First-principles data

| crystal | space group | system | functional | remark | result |
|---|---|---|---|---|---|
| gas-phase reaction PdMe2(PMe3)2 → PdMe2(PMe3) + PMe3 | - | - | CCSD(T)//PBE0-D3(BJ) | not checked against measurements | bond dissociation enthalpy at 298 K 147.3 kJ/mol |
| interstitial H in amorphous In-Ga-Zn oxide (In:Ga:Zn = 1:1:2) | - | 162-atom sample no. 6, Fermi level at the conduction band minimum, against ½H2 | DD-PBE0 | a learned potential made the glass; not checked against measurements; includes a lasting rearrangement of the glass | formation energy at the most stable site (charge -1, as a hydroxyl beside two trapped electrons) -0.40 eV |
| rutile SnO2 | P42/mnm | C on O's site, charge +4, C relaxed off the site, like an interstitial beside a vacancy | HSE06 | rough, as a distortion around the defect is nearly unstable | on-site force constant of C (softest direction) 24.0 eV/Å²; on-site force constant of C (intermediate direction) 66.5 eV/Å²; on-site force constant of C (stiffest direction) 71.3 eV/Å² |
| InGaZnO<sub>4</sub> with an amorphous structure | - | O atom (bonded to 2 Ga and 1 Zn; to 3 Ga without the defect; 1.62 Å from the defect) at an O vacancy (charge 0; the missing O was bonded to 2 Ga and 1 Zn; nearest metals Ga at 1.1 Å, Zn at 2.1 Å, Ga at 2.8 Å, Ga at 3.0 Å and Ga at 3.2 Å) | r2SCAN | such values missed their lab check; a learned potential made the glass | quadrupole coupling C_Q of ¹⁷O 4.32 MHz; field-gradient asymmetry η 0.70 |
| gas-phase dissociative ionization e⁻ + EtCHO → CH2CHO⁺ (rearranged) + CH3 + 2 e⁻ | - | parent molecule: propanal | r²SCAN-D4//ωB97X-D3(BJ) | - | thermochemical threshold energy at 0 K 12.43 eV |
| gas-phase EI fragmentation MoHF + e⁻ → [MoH]⁺ + F + 2e⁻ | - | - | ωB97M-V//ωB97X-D3(BJ) | not checked against measurements | thermochemical threshold energy at 0 K 12.57 eV |
| silicon (Si) | - | vanadium on a lattice site, charge -1, 2 unpaired electrons, no free-carrier scattering, 1e20 defects/cm³ | HSE06 (partly with r²SCAN force constants) + T-matrix and Boltzmann transport | the same calculation in r2SCAN missed its lab check on dopants that give free carriers; leaves out scattering by the defect's spin or reorientation; from a small supercell, whose images affect the defect strongly | mean phonon-defect scattering rate from the force-constant change alone (1 THz) 0.20 ns⁻¹; mean phonon-defect scattering rate from the force-constant change alone (1.5 THz) 1.1 ns⁻¹; mean phonon-defect scattering rate from the force-constant change alone (2 THz) 4.1 ns⁻¹; mean phonon-defect scattering rate from the force-constant change alone (3 THz) 63 ns⁻¹; mean phonon-defect scattering rate from the force-constant change alone (4 THz) 220 ns⁻¹; mean phonon-defect scattering rate from the force-constant change alone (6 THz) 110 ns⁻¹ |
| isolated neutral K–Pt diatomic system | - | lowest electronic state found, head-on collision, by centre-of-mass energy | scalar-relativistic Hartree-Fock | not checked against measurements; lacks spin-orbit coupling, which matters here | distance of closest approach (at 3 eV) 1.920 Å; distance of closest approach (at 10 eV) 1.622 Å; distance of closest approach (at 30 eV) 1.369 Å; distance of closest approach (at 100 eV) 1.091 Å |
| 2H-WSe2 | P63/mmc | N on Se's site next to P on Se's site, 2H polytype, at the measured lattice, charge 0, atom: P with 3 W at 2.40 to 2.43 Å, part of the defect | HSE06 ΔSCF on r²SCAN geometries | such values missed their lab check, which had only other elements | core-level P 2p binding-energy shift (relative to P on Se's site at charge -1) 0.45 eV |
| o-HfO<sub>2</sub> (Pca2₁, polar) | - | (011) film at +2% biaxial strain | r²SCAN+rVV10 | - | volume per cation site 33.91 Å³; mean polar displacement of the anions from their fluorite sites 0.268 Å; mean in-plane stress (positive if tensile) 7.2 GPa |
| interstitial O at the Σ11 (113)[1-10] symmetric tilt grain boundary in fluorite CoSi2 | - | 2.13 solute atoms per nm² | LAK + Landauer transport | the same calculation in r2SCAN missed its lab check on pure metals' clean boundaries; may not be converged | specific resistance added to the clean boundary's 0.47 fΩ m²; specific resistance 2.53 fΩ m²; mean electron reflection probability 66.9 %; Landauer conductance per area 0.2638 ×10¹⁵ S/m² |
| Si(NH<sub>2</sub>)<sub>3</sub>(OSiF<sub>3</sub>) + H<sub>2</sub>O → Si(OH)(NH<sub>2</sub>)<sub>3</sub> + SiF<sub>3</sub>(OH) (in water) | - | undissociated molecules at 1 mol/L in pure water, no explicit solvent | ωB97M-V/SMD//B3LYP-D4 | checked against only a few measurements | Gibbs energy of reaction at 25 °C 10.0 kJ/mol; electronic energy of reaction 27.2 kJ/mol |
| slab model of the orthorhombic Pca21 Hf<sub>0.5</sub>Zr<sub>0.5</sub>O<sub>2</sub> (101) surface (free-standing, 8 cation layers) | - | polar axis c, Hf and Zr in alternate planes, at -3% biaxial strain, with 1 × (OH⁻ added on the positive face and H⁺ added on the negative face) per 35 Å² cell | LDA on r²SCAN+rVV10 geometries | not checked against measurements; sensitive to the arrangement of H | vacuum level at the polarization's positive face minus that at its negative face -0.06 eV |
| additional O atom in a-Ta<sub>50</sub>N<sub>32</sub>O<sub>18</sub> | - | in one cell, at the most stable site, with nearby atoms Ta 2.04, Ta 2.14, Ta 2.15, Ta 2.28 Å away | r2SCAN | a learned potential made the glass | vibrational frequency of O in the fixed host (lowest of three modes) 321 cm⁻¹; vibrational frequency of O in the fixed host (middle of three modes) 505 cm⁻¹; vibrational frequency of O in the fixed host (highest of three modes) 607 cm⁻¹ |
| gaseous Si(SiH3)2 | - | name: bis(silyl)silicon | B2GP-PLYP-D3(BJ)//ωB97X-D3(BJ) | - | electronic energy of the triplet relative to the singlet 0.38 eV |
| the gas-phase dissociative ionization e⁻ + NbOF2 → NbOF⁺ + F + 2 e⁻ | - | - | CCSD(T)//ωB97X-D3(BJ) | not checked against measurements; some of this molecule's thresholds have a large triples correction | thermochemical threshold energy at 0 K 14.41 eV |
| bare AlN(10-10) | - | surface Al atom (bonded to 3 N; 0.2 Å below the surface's top heavy atom; one of 6 alike) | HSE06 ΔSCF on r²SCAN+rVV10 geometries | its lab check passed, but had no case like this; its calibration, in a metal, may not carry over | core-level Al 2p3/2 binding energy (from the vacuum level, calibrated to one measured line) 78.27 eV |
| bare W(110) | - | Si atom (in SiH; bonded to H, and to 3 W of the surface; one of 2 alike) of reacted Si2H6 (split into 2 × SiH3 (on W)), coverage 0.88 per nm² | RPBE ΔSCF on r²SCAN+rVV10 geometries | its lab check passed, but had no case like this; other products may be lower | core-level Si 2p3/2 binding energy (from the Fermi level, calibrated to one measured line) 99.81 eV |
| trimethylsilylated α-cristobalite SiO<sub>2</sub>(101) (2.4 OSiMe3/nm², 2.4 OH/nm²) | - | surface O atom (bonded to H and Si, and to In of the adsorbate; 3.4 Å below the adsorbate-free surface's top heavy atom) beside intact adsorbed InMe3, coverage 0.61 per nm² | HSE06 ΔSCF on r²SCAN+rVV10 geometries | its lab check passed, but had no case like this; one of several forms of this termination | core-level O 1s binding energy (from the vacuum level of the adsorbate-free surface, calibrated to one measured line) 538.19 eV; core-level O 1s binding-energy shift (relative to the substrate's own line) 0.96 eV |
| antimony-doped germanium (Fd-3m) with a substitutional dopant concentration of 6.8×10²⁰ cm⁻³ (1.56 at.%) | - | periodic array of neutral dopants, at the undoped r2SCAN lattice, no spin-orbit coupling, conduction band edge taken at L | r2SCAN | the same calculation in HSE06 missed its lab check; the sampled k-points may miss some valleys | rise of the absorption edge (undoped host with as many electrons in jellium) 0.498 eV; optical effective mass (undoped host with as many electrons in jellium) 0.167 m_e; unscreened plasma energy (undoped host with as many electrons in jellium) 2.38 eV |
| monoclinic gallium oxide | - | Be<sub>Ga</sub>–H<sub>i</sub>, charge 0, at a 4-fold site of Ga, Cs symmetry, local vibrational mode: the 2nd highest of 3, a bend or wag of H across its bond to O | r2SCAN | - | share of the mode's kinetic energy (on the defect's H) 0.84; share of the mode's kinetic energy (on the defect's Be) 0.09; share of the mode's kinetic energy (on an O 0.97 Å from the defect's H) 0.03 |
| bare cubic TaN(100), distorted | - | surface N atom (bonded to 5 Ta; 0.6 Å below the surface's top heavy atom; one of 12 alike) | PBEsol ΔSCF on r²SCAN+rVV10 geometries | its lab check passed, but had no case like this; the thin slab distorts; the surface is metastable, as it has a lower form; the slab is probably too thin, so it may be 0.4 eV off | core-level N 1s binding energy (from the Fermi level, calibrated to one measured line) 397.58 eV; core-level N 1s binding-energy shift (relative to the substrate's own line) -1.05 eV |
| the first transition state in the aqueous cleavage of the Ge-N bond of Ge(OH)3-NH2 (a cluster model of the oxidised surface of a nitride of Ge) by HCl | - | 3 further explicit waters, etchant at 1 mol/L, its parts already together, associative path; at this point: Ge-Cl forms | ωB97M-V/SMD//B3LYP-D4 | - | Ge-N Wiberg bond order (bond to the leaving group) 0.55; intrinsic atomic orbital charge on the central Ge 1.70 e; intrinsic atomic orbital charge on the leaving N -0.75 e; Ge-Cl Wiberg bond order (forming bond) 0.21 |
| adlayer of Cp on Pt(111) | - | 1.69 nm² cell | rev-vdW-DF2 | not checked against measurements; a forced packing, past saturation | mean formation energy per adsorbate (4.7 per nm², against CH4(g) and H2(g)) 5.63 eV |
| F atom loss on electron ionization of gaseous MoH<sub>2</sub>F<sub>4</sub> leaving a rearranged MoH<sub>2</sub>F<sub>3</sub>⁺ cation and 2 free electrons | - | - | PBE0-D3(BJ)//ωB97X-D3(BJ) | not checked against measurements | thermochemical threshold energy at 0 K 12.31 eV |
| CH<sub>2</sub>CH(CH)O* + O* -> CH<sub>2</sub>CH(C)O* + OH* on Mo (321) | - | - | r²SCAN+rVV10//rev-vdW-DF2 | the same calculation in rev-vdW-DF2 missed its lab check | activation barrier from the separately adsorbed reactants 1.49 eV |
| amorphous mixed oxide of indium, gallium and zinc in the atomic proportions 1:1:4 | - | Zn atom (bonded to 4 O; 3.09 Å from the defect) at an O vacancy (charge +2; the missing O was bonded to 1 In, 1 Ga and 1 Zn; nearest metals In at 2.2 Å, Zn at 2.3 Å, Ga at 2.8 Å, Zn at 3.1 Å and Zn at 3.4 Å) | r2SCAN | not checked against measurements; a learned potential made the glass; without the cell's charged background, about 0.2 eV higher per unit of positive charge; with the core hole its sign may differ | initial-state Zn 1s binding-energy shift (relative to its element's mean in the defect-free film) 0.20 eV; initial-state Zn 1s binding-energy shift (relative to the same atom without the defect) 0.12 eV |
| bare copper(111) | - | tetrakis(dimethylamido)hafnium adsorbed on a full inhibitor layer of ethanol (bound by EtOH → C2H5O* + ½ H2; 4.7 per nm²), less one molecule per cell,, 1.48 nm² cell, gas at 10 Pa | transition-state theory on optB88-vdW//r²SCAN+rVV10 | not checked against measurements; the inhibitors move aside, over an unknown barrier; with estimated vibrations | log10 of the equilibrium fractional coverage by the intact molecule, ignoring reactions (250 °C) -9.7 |
| amorphous In-Ga-Zn oxide (In:Ga:Zn = 2:3:1) | - | O atom (bonded to 3 In; 3.62 Å from the defect) at interstitial H (charge -1; as H on metal; nearest metals In at 1.8 Å, Ga at 1.8 Å, Zn at 2.8 Å, Ga at 3.0 Å and In at 3.1 Å) | HSE06 on r²SCAN geometries | such values missed their lab check; a learned potential made the glass; usually not the lowest form at this charge | quadrupole coupling C_Q of ¹⁷O 5.83 MHz |
| a-InZnO (In:Zn = 1:3) | - | In atom (bonded to 5 O at 2.09 to 2.23 Å), defect-free, quenched sample 2 | LAK on r²SCAN geometries | such values missed their lab check, which had only other elements; a learned potential made the glass | quadrupole coupling C_Q of ¹¹⁵In 260 MHz |
| bare ruthenium(0001) | - | (cyclopentadienyl)tris(dimethylamido)hafnium adsorbed on a full inhibitor layer of 1,2,4-triazole (bound by triazole → C2H3N3*; 3.8 per nm²), less one molecule per cell,, 1.57 nm² cell | r²SCAN+rVV10 | not checked against measurements | molecular adsorption energy (negative if bound) -1.34 eV |
| tetragonal perovskite barium titanate | - | point defect Cl<sub>i</sub> | HSE06 | the perfect host is probably unstable at 0 K; a lower state may be missing; the guest may have taken a host atom's site; this method missed its lab check | highest stable charge 1 e; lowest stable charge -1 e |